{"formula": "HfPtNi₄", "sg": "F-43m, No. 216", "case": "Au substitutional on Pt, 1 in 4", "xc": "PBEsol", "energy of substitution [eV]": 0.36}
{"formula": "Co₃Ni", "sg": "Pmmn, No. 59", "xc": "HSE06", "average DOS within approximately ±0.2 eV of the Fermi level [states/eV per atom]": 0.387, "spin polarisation in the vicinity of the Fermi level [%]": -49.30, "maximum local spin moment [Bohr magnetons]": 2.075}
{"formula": "Cd₂Zn₄S₂TeSe₃", "sg": "Cm, No. 8", "xc": "vdW-DF-C09", "V/N [Å³/atom]": 24.6}
{"formula": "CaSnSe₂", "sg": "P4/mmm, No. 123", "xc": "PBEsol", "C44 [GPa]": 16.20, "νH": 0.271, "polycrystalline longitudinal elastic wave velocity vl [km s⁻¹]": 4.300, "shear sound speed (polycrystalline) [km s⁻¹]": 2.410, "Debye temperature (elastic) [K]": 269.6}
{"formula": "PdNi₇", "sg": "P4/mmm, No. 123", "case": "Pt substitutional on Ni (site 3 of 4), 7.14% Pt", "xc": "PBEsol", "a [angstrom]": 2.540, "c-axis length [angstrom]": 14.00, "⟨dNN⟩ (dopant site, 12-fold coordination) [angstrom]": 2.543, "per-atom volume change ΔV/V0 [%]": 2.848}
{"formula": "In₂Ga₅P₂As₅", "sg": "P1, No. 1", "xc": "evGW0@PBEsol", "calculated width of the largest electronic gap close to EF [eV]": 1.203, "calculated electronic gap between occupied and empty levels [eV]": 1.203}
{"formula": "Fe3Pt4PdNi4", "sg": "Pm", "case": "neutral Ni-on-Fe antisite (next to 5 Ni and 7 Pt), 24-atom cell", "xc": "r2SCAN", "average outward displacement of the defect's nearest neighbors [angstrom]": 0.002, "largest atomic shift in the host crystal [angstrom]": 0.022}
{"formula": "Sc₄CN", "sg": "C2/m, No. 12", "case": "neutral N-on-C antisite, 36-atom cell", "xc": "r2SCAN", "average outward displacement of the defect's nearest neighbors [angstrom]": -0.020, "largest atomic shift in the host crystal [angstrom]": 0.021}
{"formula": "Ta6NbVC4", "sg": "P3m1", "case": "neutral V interstitial, 48-atom cell, from the pure elements", "xc": "r²SCAN+D3(BJ)-ATM", "remark": "doubtful: it includes the strain energy of another functional's geometry", "energy of formation [eV]": 3.30}
{"formula": "Y₂CuZnAs₂O₂", "sg": "P-4m2, No. 115", "case": "Ag substitutional on Zn, 1 in 4", "xc": "r2SCAN", "average DOS within approximately ±0.4 eV of the Fermi level [states/eV per atom]": 0.237}
{"formula": "BaAlGe", "sg": "P63/mmc", "case": "La substituting for Ba (site 1 of 2), 1 in 16", "xc": "PBEsol", "energy of substitution [eV]": -0.31}
{"formula": "Cr3CAs", "sg": "Cmcm", "case": "(110) surface, 5.6 Å film", "xc": "r2SCAN", "remark": "not the ground state; doubtful", "magnetization M [μB/atom]": 1.26}
{"formula": "AlBN₂", "sg": "P-4m2, No. 115", "case": "(100) face, 4.2 Å film", "xc": "HSE06", "⟨dNN⟩ [angstrom]": 1.646, "slab thickness between the outermost nuclei [angstrom]": 2.994, "shortest interatomic distance d_min [angstrom]": 1.532}
{"formula": "HfSnS2Te2", "sg": "P2/m", "case": "sheet, 1 layer", "xc": "r²SCAN+D3(BJ)", "formation enthalpy [eV per atom]": -0.72}
{"formula": "Ba6PtS5", "sg": "C2/m", "case": "(010) surface, 6.7 Å film", "xc": "HSE12s+SOC", "conduction band minimum below the vacuum level [eV]": 2.45}
{"formula": "gadolinium nickelate (GdNiO₃)", "sg": "R-3c, No. 167", "case": "Sr substitutional on Gd, 1 in 8", "xc": "PBEsol", "energy of substitution [eV]": 2.42}